DFT results

According to MS-B86bl, Pb₄Cd₃TeS₂Se₄ (space group Cm) has an effective mass of electrons of 0.42 m_0.